Computed values

HgLiPO4 [I-4] was studied in r²SCAN, where its m*_DOS (electrons) equals 0.64 mₑ, its N_c at 300 K equals 1.3e+19 cm^-3, its effective mass of a hole (m*_h) equals 7.4 mₑ, its density of states effective mass of holes equals 22 mₑ, its N_V (300 K) equals 2.5e+21 cm^-3 and its energy offset between the first and second valence bands equals 0.27 eV.
Within r²SCAN, Pt2AgTe3 [P-3m1] is found to have a Re ε_r at 633 nm wavelength of 11 and an imaginary dielectric function ε_2(633 nm) of 27.